Calculated properties

Q: What does r2SCAN+rVV10 give for Ag2BiInS4 [Pmn21]?
A: The mean Ag on-site force constant is 43 N/m, the mean Bi on-site force constant is 119 N/m, the mean In on-site force constant is 160 N/m and the mean S on-site force constant is 111 N/m.

Task: estimate the r2SCAN+U result for monoclinic Ni2LiP3O10 [P21/m, No. 11].
Answer: mean Li on-site force constant 48 N/m, mean Ni on-site force constant 185 N/m, mean P on-site force constant 1018 N/m and mean O on-site force constant 378 N/m

Task: estimate the r2SCAN+rVV10 result for CsMnAs [P4/nmm].
Answer: mean Cs on-site force constant 38 N/m, mean Mn on-site force constant 91 N/m and mean As on-site force constant 103 N/m

Q: What does DFT (r2SCAN) give for LiMgAlF6 [P321]?
A: The mean Li on-site force constant is 57 N/m, the mean Mg on-site force constant is 181 N/m, the mean Al on-site force constant is 413 N/m and the mean F on-site force constant is 152 N/m.

Task: estimate the DFT (r2SCAN) result for tetragonal Be2BaN2 [I4/mcm, No. 140].
Answer: mean Ba on-site force constant 103 N/m, mean Be on-site force constant 262 N/m and mean N on-site force constant 263 N/m

Task: estimate the DFT (r2SCAN) result for Al2IrO6 [P42/mnm].
Answer: mean Al on-site force constant 270 N/m, mean Ir on-site force constant 838 N/m and mean O on-site force constant 282 N/m

Q: What does DFT (r2SCAN) give for tetragonal In3Co [P42/mnm, No. 136]?
A: The mean Co on-site force constant is 129 N/m and the mean In on-site force constant is 93 N/m.

Q: What does DFT (r2SCAN) give for tetragonal Ni2La3B2N3 [I4/mmm, No. 139]?
A: The mean La on-site force constant is 149 N/m, the mean Ni on-site force constant is 138 N/m, the mean B on-site force constant is 216 N/m and the mean N on-site force constant is 160 N/m.

Q: What does r2SCAN+U give for orthorhombic CoLaSrO4 [Cmcm, No. 63]?
A: The mean Sr on-site force constant is 146 N/m, the mean La on-site force constant is 190 N/m, the mean Co on-site force constant is 412 N/m and the mean O on-site force constant is 163 N/m.

Task: estimate the DFT (r2SCAN) result for monoclinic NbSbO5 [C2/c, No. 15].
Answer: mean Nb on-site force constant 471 N/m, mean Sb on-site force constant 601 N/m and mean O on-site force constant 253 N/m

Task: estimate the r2SCAN+rVV10 result for orthorhombic arsenic dioxide [Pnma, No. 62].
Answer: mean As on-site force constant 552 N/m and mean O on-site force constant 280 N/m

Task: estimate the r2SCAN+rVV10 result for tetragonal SnZn2Se4 [I-4, No. 82].
Answer: mean Zn on-site force constant 97 N/m, mean Sn on-site force constant 197 N/m and mean Se on-site force constant 125 N/m

Q: What does DFT (r2SCAN) give for cubic PtCa6O8 [Fm-3m, No. 225]?
A: The mean Ca on-site force constant is 151 N/m, the mean Pt on-site force constant is 538 N/m and the mean O on-site force constant is 154 N/m.

Q: What does DFT (r2SCAN) give for scheelite-type yttrium orthovanadate [I41/a, No. 88]?
A: The mean Y on-site force constant is 190 N/m, the mean V on-site force constant is 725 N/m and the mean O on-site force constant is 234 N/m.

Task: estimate the DFT (r2SCAN) result for orthorhombic AuSr2N [Cmcm, No. 63].
Answer: mean Sr on-site force constant 92 N/m, mean Au on-site force constant 31 N/m and mean N on-site force constant 86 N/m

Q: What does DFT (r2SCAN) give for monoclinic PtSiSb [P21/c, No. 14]?
A: The mean Pt on-site force constant is 227 N/m, the mean Si on-site force constant is 180 N/m and the mean Sb on-site force constant is 177 N/m.

Q: What does DFT (r2SCAN) give for Sr2CuO3 [Immm]?
A: The mean Sr on-site force constant is 130 N/m, the mean Cu on-site force constant is 225 N/m and the mean O on-site force constant is 129 N/m.

Q: What does DFT (r2SCAN) give for cubic AlFeCo2 [Fm-3m, No. 225]?
A: The mean Co on-site force constant is 194 N/m, the mean Fe on-site force constant is 196 N/m and the mean Al on-site force constant is 182 N/m.

Q: What does r2SCAN+rVV10 give for monoclinic CrPSe2S2 [C2/m, No. 12]?
A: The mean Cr on-site force constant is 184 N/m, the mean P on-site force constant is 321 N/m, the mean Se on-site force constant is 143 N/m and the mean S on-site force constant is 158 N/m.

Q: What does DFT (r2SCAN) give for orthorhombic thallium(I) formate [Pnna, No. 52]?
A: The mean Tl on-site force constant is 44 N/m, the mean H on-site force constant is 207 N/m, the mean C on-site force constant is 883 N/m and the mean O on-site force constant is 387 N/m.

Task: estimate the r2SCAN+rVV10 result for CsHoSiS4 [P212121].
Answer: mean Cs on-site force constant 29 N/m, mean Ho on-site force constant 128 N/m, mean Si on-site force constant 326 N/m and mean S on-site force constant 145 N/m

Q: What does r2SCAN+U give for tetragonal MoHfBa2O6 [I4/mmm, No. 139]?
A: The mean Ba on-site force constant is 103 N/m, the mean Hf on-site force constant is 361 N/m, the mean Mo on-site force constant is 422 N/m and the mean O on-site force constant is 171 N/m.

Task: estimate the DFT (r2SCAN) result for lonsdaleite silicon.
Answer: mean Si on-site force constant 219 N/m

Task: estimate the r2SCAN+rVV10 result for monoclinic Sn5CaTe6 [C2/m, No. 12].
Answer: mean Ca on-site force constant 61 N/m, mean Sn on-site force constant 41 N/m and mean Te on-site force constant 58 N/m

Task: estimate the DFT (r2SCAN) result for monoclinic calcium dihydrogen diphosphate [C2/c, No. 15].
Answer: mean Ca on-site force constant 141 N/m, mean H on-site force constant 194 N/m, mean P on-site force constant 1055 N/m and mean O on-site force constant 402 N/m

Q: What does DFT (r2SCAN) give for Eu7Cl2F12 [P-6]?
A: The mean Eu on-site force constant is 127 N/m, the mean Cl on-site force constant is 55 N/m and the mean F on-site force constant is 74 N/m.

Task: estimate the DFT (r2SCAN) result for orthorhombic V2TiC2 [Immm, No. 71].
Answer: mean Ti on-site force constant 228 N/m, mean V on-site force constant 310 N/m and mean C on-site force constant 300 N/m

Task: estimate the r2SCAN+rVV10 result for orthorhombic C6H8MnO4S2 [P21212, No. 18].
Answer: mean Mn on-site force constant 141 N/m, mean H on-site force constant 223 N/m, mean C on-site force constant 759 N/m, mean O on-site force constant 415 N/m and mean S on-site force constant 290 N/m

Q: What does DFT (r2SCAN) give for BiCu6O8 [Fm-3m]?
A: The mean Bi on-site force constant is 241 N/m, the mean Cu on-site force constant is 220 N/m and the mean O on-site force constant is 184 N/m.

Task: estimate the DFT (r2SCAN) result for monoclinic AgNa2F4 [P21/c, No. 14].
Answer: mean Na on-site force constant 62 N/m, mean Ag on-site force constant 237 N/m and mean F on-site force constant 87 N/m

Task: estimate the DFT (r2SCAN) result for cubic Ir2HgS4 [Fd-3m, No. 227].
Answer: mean Hg on-site force constant 69 N/m, mean Ir on-site force constant 335 N/m and mean S on-site force constant 209 N/m

Q: What does DFT (r2SCAN) give for bcc rubidium (remark: At 298 K the displacement of Rb is too large for harmonic theory to hold)?
A: The mean Rb on-site force constant is 5 N/m.